Computed values

We ran PBEsol on zinc silicon nitride (ZnSiN2) (space group R-3m) (+1% uniaxial deformation along [11-20]) and found that its volume per atom is 9 Å^3/atom.
We ran optB88-vdW on Hf3Ru2Ir (space group P4/mmm) and found that its DOS near EF (about ±0.2 eV) is 0.523 states/eV per atom.